Calculated properties

According to TASK, the point defect Hg<sub>Al</sub> (site 4 of 4) in Ga<sub>2</sub>Al<sub>4</sub>P<sub>3</sub>As<sub>3</sub> [P3m1, trigonal] (1/16 substitution) (remark: doubtful: the moment doesn't fit the electron count, so bands are partly filled on this k-mesh) has a total spin moment m<sub>s</sub> of the cell of 0.559 μB and a largest on-site spin moment of 0.069 μB. At the DFT-r2SCAN level, the point defect Co<sub>B</sub> in c-boron nitride (12.5% Co substitution) shows a total spin moment m<sub>s</sub> of the cell of 2 μB and a largest on-site spin moment of 1.503 μB. According to DFT-r2SCAN, the neutral point defect V<sub>Mg</sub> (site 2 of 2) in Mg<sub>4</sub>SnSiO<sub>8</sub> [P3m1, trigonal] (simulation box of 42 atoms) has a total spin moment m<sub>s</sub> of the cell of 2 μB and a largest on-site spin moment of 0.489 μB. At the DFT (LDA) level, the neutral point defect V<sub>Zn</sub> in Rb<sub>2</sub>Zn<sub>2</sub>OS<sub>2</sub> [C2/m, monoclinic] (simulation box of 28 atoms) (remark: doubtful: the moment doesn't fit the electron count, so bands are partly filled on this k-mesh) shows a total spin moment m<sub>s</sub> of the cell of 1.334 μB and a largest on-site spin moment of 0.538 μB. According to DFT-r2SCAN, the point defect Sb<sub>Se</sub> in a sheet of MoSSe (1/12 substitution) has a total spin moment m<sub>s</sub> of the cell of 1 μB and a largest on-site spin moment of 0.217 μB. According to DFT (LDA), the point defect Cd<sub>In</sub> (site 4 of 4) in In<sub>2</sub>BAs<sub>3</sub> [P3m1, trigonal] (1/16 substitution) (remark: doubtful) has a total spin moment m<sub>s</sub> of the cell of 0.000 μB and a largest on-site spin moment of 0.000 μB. According to mBJ, a neutral Si vacancy (next to 1 Ge and 3 Si) in GeSi3 [Pmm2] (32-atom cell) (remark: doubtful: the moment doesn't fit the electron count, so bands are partly filled on this k-mesh) has a total spin moment m<sub>s</sub> of the cell of 1.031 μB and a largest on-site spin moment of 0.213 μB. At the MS1 level, the point defect Bi<sub>Te</sub> (site 5 of 7) in Be<sub>3</sub>Zn<sub>4</sub>Te<sub>7</sub> [R3m, rhombohedral] (3.57% Bi substitution) (remark: doubtful: the moment doesn't fit the electron count, so bands are partly filled on this k-mesh) shows a total spin moment m<sub>s</sub> of the cell of 0.555 μB and a largest on-site spin moment of 0.112 μB. At the WC level, the neutral point defect Mg<sub>Mn</sub> in MgMnC<sub>2</sub>O<sub>6</sub> [R-3, rhombohedral] (simulation box of 40 atoms) shows a total spin moment m<sub>s</sub> of the cell of 15 μB and a largest on-site spin moment of 4.196 μB. At the r2SCAN+D3(BJ) level, the point defect Mo<sub>V</sub> in NaAgV<sub>2</sub>O<sub>4</sub>F<sub>4</sub> [P2/c, monoclinic] (1/8 substitution) shows a total spin moment m<sub>s</sub> of the cell of 1 μB and a largest on-site spin moment of 0.749 μB. At the DFT-PBEsol level, the point defect Na<sub>V</sub> in tetragonal lanthanum vanadate (1/6 substitution) (remark: doubtful: two programs disagree under PBEsol) shows a total spin moment m<sub>s</sub> of the cell of 2 μB and a largest on-site spin moment of 0.576 μB. According to DFT-r2SCAN, a neutral H interstitial in LaPO4 [P21/c] (24-atom cell) has a total spin moment m<sub>s</sub> of the cell of 1 μB and a largest on-site spin moment of 0.090 μB. According to DFT-HSE06, the point defect Te<sub>As</sub> (next to 3 Al and 1 In) in In<sub>2</sub>Al<sub>2</sub>AsSb<sub>3</sub> [Cm, monoclinic] (1/6 substitution) (remark: doubtful) has a total spin moment m<sub>s</sub> of the cell of 0.000 μB and a largest on-site spin moment of 0.000 μB. At the DFT-PBEsol level, the neutral point defect V<sub>Rb</sub> in RbBeI<sub>3</sub> [C2/m, monoclinic] (simulation box of 30 atoms) (remark: doubtful: the moment doesn't fit the electron count, so bands are partly filled on this k-mesh) shows a total spin moment m<sub>s</sub> of the cell of 0.796 μB and a largest on-site spin moment of 0.046 μB. At the DFT-r2SCAN level, the point defect P<sub>Se</sub> (next to 2 Mg and 2 Zn) in Mg<sub>3</sub>Zn<sub>3</sub>S<sub>4</sub>Se<sub>2</sub> [Cm, monoclinic] (1/6 substitution) shows a total spin moment m<sub>s</sub> of the cell of 1 μB and a largest on-site spin moment of 0.415 μB. According to DFT-PBEsol, the point defect N<sub>O</sub> (site 3 of 3) in Y<sub>2</sub>V<sub>2</sub>O<sub>7</sub> [C2/m, monoclinic] (1/21 substitution) has a total spin moment m<sub>s</sub> of the cell of 5 μB and a largest on-site spin moment of 0.908 μB.